At the MACE-MPA-0 (machine-learned potential) level, a neutral Al-on-Cu antisite in Pt2CuAl6 [Immm] (36-atom cell, from the pure elements) shows an E$_{f}$ of 0.8 eV.

According to SevenNet-0 (machine-learned potential), a neutral barium interstitial (Ba$_{i}$) in matlockite-type BaClF [P4/nmm] (pure-element reservoirs, 24-atom supercell) has an E$_{f}$ of 2.7 eV.

At the DFT-PBEsol level, a neutral interstitial oxygen atom (O$_{i}$) in AgCa$_{2}$ [I4/mcm] (Ag-rich case, periodic cell with 24 atoms) shows an E$_{f}$ of -5.3 eV.

According to PET-OMAD-S (machine-learned potential), neutral sulfur on the selenium site (S$_{Se}$) in S$_{3}$Sc$_{4}$Se [Cmmm] (pure-element reservoirs, 32-atom supercell) has an E$_{f}$ of -0.6 eV.

At the DFT-HSE06 level, neutral iridium on the germanium site (Ir$_{Ge}$) in half-Heusler GeIrNb (pure-element reservoirs, 48-atom supercell) (remark: doubtful: it includes the strain energy of another functional's geometry) shows an E$_{f}$ of 4.3 eV.

According to DFT-r2SCAN, a neutral vacancy on the copper sublattice (V$_{Cu}$) (next to 3 Al, 6 Cu and 3 Pt) in AlCu$_{3}$Pt [R3m] (pure-element reservoirs, 35-atom supercell) has an E$_{f}$ of 1.0 eV.

At the DFT-r2SCAN level, a neutral gallium interstitial (Ga$_{i}$) in AlCa$_{4}$Ga$_{2}$ [R$\bar{3}$m] (pure-element reservoirs, 28-atom supercell) shows an E$_{f}$ of -0.9 eV.

At the DFT-PBEsol level, a neutral vacancy on the silver sublattice (V$_{Ag}$) (site 2 of 2) in Ag$_{2}$Ba$_{2}$Se$_{3}$ [P$\bar{1}$] (pure-element reservoirs, 28-atom supercell) shows an E$_{f}$ of 0.8 eV.